Simulation summary

Calculations on Pt6CoNiGe4Si4 (space group Cm) with PBE yield an average distance between Ni and its 10 nearest neighbours of 2.638 Å and an average distance between Co and its 10 nearest neighbours of 2.628 Å.
With RPBE, we obtain for a slab model of the (001) surface of KO4Cl (~7 Å thick, outermost O replaced by Se) an E_vac − E_CBM of 4.52 eV.